1. AgInTeSe (I212121): HSE06 hybrid DFT enthalpy of mixing ΔH_mix from the I-42d end members AgInTe2 and AgInSe2 11.78 meV atom⁻¹